First-principles data

r2SCAN+U+rVV10 gives cobalt manganese oxide (CoMnO4) (space group Pmc21, #26) a volume of 10.2 Å³ per atom.
DFT (r2SCAN) gives NaLiSi2O5·2H2O (space group C2/c) a hole mass (at 3° from the normal to the bc plane) of 2.4 m_e, a hole mass (along b) of 5.3 m_e and a hole mass (at 3° from c) of 14 m_e.
DFT (r2SCAN) predicts that W2Fe3P (space group P63/mmc) has a states at Fermi level with spin-orbit coupling of 0.42 per eV per atom and a cohesive energy with spin-orbit coupling of 5.49 eV/atom.
r2SCAN+rVV10 predicts that Zn3Po2Se (space group Cc) has a field gradient Vzz (Se) of 2.34 ×10²¹ V/m² and a field gradient's asymmetry (Se) of 0.24.